crystal; space group; system; functional; result; expt.
EuTe; Fm-3m; -; r2SCAN+rVV10; "largest atomic spin magnetic moment 6.559 Bohr magnetons; isotropic Poisson ratio (VRH) 0.237; polycrystalline longitudinal elastic wave velocity v_l 3.254 km/s; transverse sound velocity v_t of the polycrystalline aggregate 1.910 km/s; θ_D^el 194.3 K"; ordered moment = 6.94 μB (NaCl type, for Eu, extrapolated to 0 K), Debye temperature = 140 K (calorimetric, specific heat)
Zr8C3N5; No. 12; ordering with C2/m symmetry, 29% of pairs unlike; WC; average DOS within approximately ±0.4 eV of the Fermi level 0.274 states/eV per atom; -